Calculated properties

When monoclinic Mg2Cd2Zn2Te5S (C2) is calculated with TASK, the hole eff. mass (directional harmonic avg.) is 0.431 m0.